DFT results

crystal	symmetry	case	method	remark	highest zone-center phonon frequency [cm⁻¹]
PbSnSi	P3m1, trigonal	-	PET-MAD-S 1.6 (machine-learned potential)	without LO-TO splitting	336
WSeTe	-	nanosheet, +2.25% uniaxial strain along a shortest lattice vector, other dimensions held	CHGNet 0.3.0 (machine-learned potential)	without LO-TO splitting	228
Ti2CaSrO6	I-42m, tetragonal	+4.5% shear strain between [100] and [001]	MACE-MPA-0 (machine-learned potential)	without LO-TO splitting	810
VLiSe2	R-3m, rhombohedral	-	PET-OMat-S (machine-learned potential)	without LO-TO splitting	253
Cd2STe	P-4m2, tetragonal	+1.5% biaxial strain in the (110) plane	PBE	without LO-TO splitting	216
MoNb2	P-3m1, trigonal	-	PET-OMAD-S (machine-learned potential)	without LO-TO splitting	187
PdP2	C2/c, monoclinic	+1% biaxial strain in the (001) plane	LDA	without LO-TO splitting	467
alpha′-Ag3In	Pm-3m	+1% biaxial strain in the (110) plane	PBEsol	without LO-TO splitting	155